First-principles data

Formula; Symmetry; Functional; V/N [Å³ per atom]
Bi2FeCrO6; R3; HSE06; 12.2